Calculated properties

DFT-LDA run on Sn4SeS3 (Pm) finished: electron band mass = 0.20 m_0